Simulation summary

DFT (r2SCAN) run on Pt6Al3In5Si (R3) finished: bulk modulus K = 135 GPa
SCAN+rVV10 run on AcAt₃ (#176), (0001) surface plane, film 4.9 angstroms in thickness finished: VBM depth below vacuum = 6.67 eV